First-principles data

* rock-salt yttrium monoantimonide: r²SCAN r2SCAN resistivity of a square wire of width 8 nm at 300 K 94.3 μΩ-cm
* B2 MgRh: r²SCAN r2SCAN resistivity of a square wire of width 8 nm at 300 K 12.3 μΩ-cm
* TaBeB (space group P-6m2): r²SCAN r2SCAN resistivity of a square wire of width 8 nm at 300 K 74.8 μΩ-cm
* lanthanum monochloride (LaCl) (space group P63/mmc): r²SCAN r2SCAN resistivity of a square wire of width 8 nm at 300 K 22.8 μΩ-cm
* ThTc2Si2 (space group I4/mmm): r²SCAN r2SCAN resistivity of a square wire of width 8 nm at 300 K 41.9 μΩ-cm
* Y3Se4 (space group Pm-3m): r²SCAN r2SCAN resistivity of a square wire of width 8 nm at 300 K 49.5 μΩ-cm
* CaAuIn2 (space group Cmcm): r²SCAN r2SCAN resistivity of a square wire of width 8 nm at 300 K 33.0 μΩ-cm
* Hf3HgB4 (space group P-6m2): r²SCAN r2SCAN resistivity of a square wire of width 8 nm at 300 K 16.5 μΩ-cm